- PbTiGeO6 (P312): r2SCAN+rVV10 ΔHf -2.07 eV per atom
- Sr2SnF6 (P-1): PET-MAD corrected by r2SCAN+rVV10, by classical dynamics Ea for F diffusion (perfect lattice, DFT-corrected MLIP-MD) 0.30 eV, log₁₀ D*_F (800 K, perfect crystal, MD with DFT-corrected potential, value or upper limit) -5.30 cm²/s, base-10 logarithm of the partial ionic conductivity of fluorine at 800 K with no defects introduced (value or upper bound) 0.05 log₁₀ of S/cm
- CsAsO2 (Pbcm, no. 57): r2SCAN+rVV10 K 20 GPa, shear modulus μ 10 GPa, tensile modulus 25 GPa
- Tl(AsF6)F2 (P1, no. 1): r2SCAN+rVV10 atomic volume 16.0 Å^3/atom
- Al6Ga30N36 containing magnesium as an impurity: VASP (PBE+U) trap energy ET − EV 0.3806 eV, base-10 logarithm of the hole capture coefficient -4.55 cm³/s, emission energy 2.81 eV, radiative electron trapping coefficient 0.707 10⁻¹³ cm³/s
- Sr3Ca3IrPt2 (P-62m): BEEF-vdW theoretical density 6.21 g/cc, DOS at EF 0.36 per eV per atom
- Pr4MgNi (F-43m): r2SCAN meta-GGA theoretical density 6.09 g/cc, energy relative to competing phases -3 meV per atom, DOS at EF 0.92 per eV per atom
- Dy2Ni2Al (Immm): r2SCAN meta-GGA ΔHf -0.55 eV per atom
- Cu3Zn2S4 (Pm, no. 6): r2SCAN meta-GGA atomic volume 17.7 Å^3/atom
- (111)-oriented Pb3Bi surface (Pm-3m, no. 221): r2SCAN+rVV10 surface energy γ 0.46 J m-2
- Ga32In4N36 containing strontium as an impurity: HSE06 configuration-coordinate curves (equal parabolas), with PBE+U band edges corrected to HSE06 hole-capture barrier energy 0.184 eV
- (001)-oriented BaCCl surface (C2/m, no. 12): vdW-DF-cx surface energy γ 0.25 J m-2